{"compound": "a free-standing (001) film of 6 cation layers cut from polar orthorhombic (Pca21) ZrO2", "system": "polar axis c, with 3 H2O taken up on each face per 27 Å² cell, faces named by its polarization as cut", "method": "PBEsol on r2SCAN+rVV10 geometries", "remark": "not checked against measurements; the film left that phase as it relaxed, and what it became depends on the search", "surface excess energy per unit area relative to the parent crystal and gaseous H2O at 0 K, averaged over both sides [J/m²]": -0.619, "total energy referenced to the bulk monoclinic (P21/c) crystal and isolated H2O molecules at T = 0 K [meV per cation]": -119.7}
{"compound": "monoclinic HfO2", "system": "fluorine–fluorine defect pair (F_O–F_O), O site (3 × Hf, 2.04–2.14 Å), q = -2", "method": "r2SCAN meta-GGA", "Bader charge of one Hf atom 2.7 Å from the defect center [e]": 2.35, "Bader charge of one O atom 2.9 Å from the defect center [e]": -1.29, "Bader charge of one O atom 3.2 Å from the defect center [e]": -1.30, "Bader charge of one O atom 3.4 Å from the defect center [e]": -1.33, "average Bader charge of 2 O atoms 3.7 Å from the defect center [e]": -1.29, "Bader charge of one Hf atom 3.7 Å from the defect center [e]": 2.58}
{"compound": "clean InN(10-10) surface", "system": "reaction Zn (adatom) + In (top layer) → Zn (top layer) + In (adatom) (an adatom's exchange into the top layer), 1.61 nm² simulation cell", "method": "RPBE//r2SCAN+rVV10", "remark": "not checked against measurements", "activation energy barrier (E_a) [eV]": 0.88, "reverse activation energy [eV]": 1.69}
{"compound": "the gas-phase ligand exchange ReF6 + Al(CH3)3 → Re(CH3)F5 + Al(CH3)2F", "method": "PBE0-D3(BJ)//ωB97X-D3(BJ)", "remark": "not checked against measurements; strong spin-orbit coupling is left out", "298 K reaction enthalpy [kJ/mol]": -102.6}